Computed values

| compound | case | functional | remark | result |
|---|---|---|---|---|
| m-HfO₂(1̄11) surface with mixed hydroxylation, 2.3 bridging and 2.3 terminal OH per nm² | reaction O-H* + HfI4 → O-HfI3* + HI (first ligand exchange), in-plane supercell area 1.31 nm² | r2SCAN+rVV10 | - | Hf-O bond length of the newly formed bond in the product 1.95 Å |
| model SiOCH: methylated a-SiO₂, 2.8 Si-CH₃ nm⁻², 1.4 OH nm⁻² | reaction O-H* + Hf(MeCp)2Me(OMe) → O-Hf(MeCp)2Me* + MeOH (Hf(MeCp)2Me(OMe) = methoxo(methyl)bis(methylcyclopentadienyl)hafnium), in-plane cell area 1.45 nm² | r2SCAN+rVV10 | one patch of a glass that a learned potential made; the slab may have a lower form | length of the new Hf-O bond in the product 1.99 Å |
| amorphous TiO₂ film surface with an areal OH density of 4.1/nm² | reaction O-H* + Hf(MeCp)2Me(OMe) → O-Hf(MeCp)2(OMe)* + CH4 (Hf(MeCp)2Me(OMe) = methoxo(methyl)bis(methylcyclopentadienyl)hafnium), in-plane cell area 1.46 nm² | r2SCAN+rVV10 | one patch of a glass that a learned potential made | length of the new Hf-O bond in the product 1.99 Å |